Calculated properties

crystal	symmetry	system	functional	remark	weak-field ordinary Hall coefficient at 295 K with the magnetic field along the a axis [×10⁻¹⁰ m³/C]	normal Hall coefficient at 295 K (low field along b, negative for n-type conduction) [×10⁻¹⁰ m³/C]	low-field ordinary RH (295 K, H ∥ c) [×10⁻¹⁰ m³/C]	ordinary RH at 295 K (low-field limit, directional average, negative if electron-like) [×10⁻¹⁰ m³/C]
RhGa3	Cmcm	r2SCAN structure, axes a < c < b	LAK + Boltzmann transport with a constant mean free path	the same calculation in r2SCAN missed its lab check	3.20	1.66	0.879	1.91